First-principles data

When the N_O-Cu_Zn complex in wurtzite ZnO in #186 (charge -1, spin 1/2, about C3v symmetry, nucleus: Zn with 1 N at 1.92 Å and 3 O at 2.01 to 2.03 Å, 3.09 Å from the atom with the most spin, mean of 3 alike) is calculated with HSE06 (remark: the isotropic part lacks core polarization), the a_iso(⁶⁷Zn) is -5.46 MHz and the axial hyperfine parameter b(⁶⁷Zn) (where A∥ = a + 2b) is -0.79 MHz.